Calculated properties

With r2SCAN on r2SCAN+rVV10 geometries, we obtain for the adsorbed product of the step O-Hf(NEtMe)3* + tBuOH → O-Hf(NEtMe)2(OtBu)* + HNEtMe (earlier: Hf(NEtMe)4 binds at O-H and loses NEtMe as HNEtMe) on (101)-oriented α-cristobalite SiO2 with a single-silanol surface concentration of 4.9 × 10¹⁴ cm⁻² (coverage 0.61 per nm²) (remark: the product may have lower forms) an E_vac(with adsorbate) − E_vac(without adsorbate) of -0.42 eV.